Simulation summary

According to HSE06, O interstitial in amorphous In-Ga-Zn-O (In:Ga:Zn = 1:1:2) (at a site where it rests at charge 0 as a peroxide ion, with O bonded to Zn at 1.97 Å, In at 2.17 Å, and O bonded to Zn at 2.06 Å, Zn at 2.06 Å, Zn at 2.41 Å) (remark: a learned potential made the glass; not checked against measurements, and a related check on crystals missed; the RPA puts such levels lower in energy; one site in one model) has a trap depth Ec − Et (0/2-) of 0.81 eV.
At the HISS level, substitutional N on the O site in amorphous In-Zn-O (In:Zn = 1:5) (O site, d(O–Zn) = 2.08, 2.08 Å and d(O–In) = 2.20, 2.31 Å in the pristine structure) (remark: a learned potential made the glass; not checked against measurements, and a related check on crystals missed; one site in one model; includes a lasting rearrangement of the glass) shows a trap depth Ec − Et (+/-) of 0.97 eV.
According to HSE06, O vacancy in amorphous In–Ge–O with a cation ratio In:Ge of 5:1 (first shell of O site = 3 In, mean, n = 5 sites) (remark: a learned potential made the glass; not checked against measurements; the RPA puts such levels lower in energy; some of its traps are shallow in r2SCAN, and may ionise in a larger cell; leaves out sites that trap nothing; at some sites another trap is over 1 eV lower) has a (+2/0) level depth below EC, both charge states fixed at one site of -0.23 eV.
At the r2SCAN level, O vacancy in amorphous Ga–Zn–O with a cation ratio Ga:Zn of 5:1 (averaged over sites) (remark: a learned potential made the glass; not checked against measurements; the RPA puts such levels lower in energy) shows a trap depth Ec − Et (2+/0) of 0.21 eV and a thermodynamic transition level ε(+2/0) measured downwards from the CBM, after any downhill hop in each charge state of 0.16 eV.
According to HISS, interstitial O in loosely packed, low-density amorphous InGaZnO4 (5.53 g/cm³) (at a site where it rests at charge 0 as a peroxide ion, with O bonded to Zn at 1.89 Å, In at 2.10 Å, and O bonded to Ga at 1.88 Å, Zn at 2.13 Å) (remark: a learned potential made the glass; not checked against measurements, and a related check on crystals missed; one site in one model) has a trap depth Ec − Et (0/2-) of 1.43 eV.
According to HSE06 (relaxed in HSE06), O interstitial in amorphous In-Ga-Zn-O (In:Ga:Zn = 2:1:2) (site hosting a peroxide (O₂²⁻) unit at defect charge 0, one O lying 1.94 and 1.95 Å from two Zn atoms, the other 1.90 Å from Ga and 2.10 Å from Zn) (remark: a learned potential made the glass; not checked against measurements, and a related check on crystals missed; one site in one model; includes a lasting rearrangement of the glass; a lower form of another sort isn't counted) has a trap depth Ec − Et (0/-) of 0.18 eV, a trap depth Ec − Et (-/2-) of 1.30 eV, a trap level Et − Ev (0/-) of 2.12 eV and a trap level Et − Ev (-/2-) of 0.99 eV.
At the DD-PBE0 level, O vacancy in amorphous Ga–Zn–O with a cation ratio Ga:Zn of 1:5 (model 6 (150 atoms/cell)) (remark: a learned potential made the glass; not checked against measurements) shows a (+2/0) charge transition level below the conduction band minimum, between the most stable site of each charge state of 0.20 eV.
At the HSE06 level, V_O in a-Ga2O3 (first shell of O site = 3 Ga, mean, n = 26 sites) (remark: a learned potential made the glass; not checked against measurements; the RPA puts such levels lower in energy) shows a trap depth Ec − Et (2+/0) of 0.50 eV.
According to HSE06, Zn on Mo's site in 3R-MoS2 in R3m (remark: a charge may not be stable) has a trap depth Ec − Et (2-/3-) of 0.01 eV.
According to HSE06, Cl on O's site in tetragonal BaTiO3 in P4mm (on the 1b site with 2 Ti neighbours at a mean 2.05 Å) (remark: the perfect host is probably unstable at 0 K; the host's gap is unsure; this method missed its lab check) has a trap depth Ec − Et (+/0) of 0.15 eV.
At the DD-RSH-CAM level, the N_Ge defect in ordered Ge0.25Si0.75 in P-4m2 (alloy with ordered site occupancies) (remark: this method missed its lab check) shows a trap depth Ec − Et (0/-) of 0.18 eV.
At the DD-RSH-CAM level, the Si_F defect in rhombohedral yttrium oxyfluoride in R-3m (remark: the host's gap may be too wide) shows a trap depth Ec − Et (0/-) of 2.61 eV.
According to r2SCAN, oxygen vacancy in amorphous In–Ga–Zn–O (In:Ga:Zn = 1:4:1) (model 6 (174 atoms/cell)) (remark: a learned potential made the glass; not checked against measurements; the RPA puts such levels lower in energy) has a (+2/0) charge transition level below the conduction band minimum, between the most stable site of each charge state of -0.09 eV.
At the r2SCAN level, an O vacancy in amorphous In-Ga-Zn oxide (In:Ga:Zn = 10:1:1) (177-atom sample no. 1) (remark: a learned potential made the glass; not checked against measurements; the RPA puts such levels lower in energy; the neutral vacancy may ionise in a larger cell) shows a (+2/0) charge transition level below the conduction band minimum, between the most stable site of each charge state of -0.84 eV.
At the DD-PBE0 level, H_i in a-In-Ti-O (In:Ti = 5:1) (average of all samples) (remark: a learned potential made the glass; not checked against measurements; single trapped electrons weren't searched, and may be lower in hybrids) shows a thermodynamic transition level (+1/-1) below EC (most favorable site per charge state, only hydride configurations at q = -1) of -0.61 eV and a (+1/-1) charge transition level below the conduction band minimum, between the most stable site of each charge state of -0.21 eV.